Calculations on NH3 adsorbed on the Si-terminated TaSi2(10-12) surface with detailed balance with unit sticking on RPBE//rev-vdW-DF2 (remark: the same calculation in rev-vdW-DF2 missed its lab check on binding energies) yield a log10(k_des/s⁻¹) at 200 °C of 12.3, a log10(k_des/s⁻¹) at 300 °C of 12.9 and a log10(k_des/s⁻¹) at 400 °C of 13.3.
With optB88-vdW//rev-vdW-DF2, we obtain for Cu(Me-amd) adsorbed on Al-terminated θ-CuAl2(001) (Me-amd: N,N'-dimethylacetamidinate) (remark: the same calculation in rev-vdW-DF2 missed its lab check on binding energies; some starts fell apart, so it may be short-lived) a harmonic Gibbs free energy of adsorption at 10 Pa and 200 °C of -2.90 eV, a harmonic Gibbs free energy of adsorption at 10 Pa and 300 °C of -2.58 eV and a harmonic Gibbs free energy of adsorption at 10 Pa and 400 °C of -2.28 eV.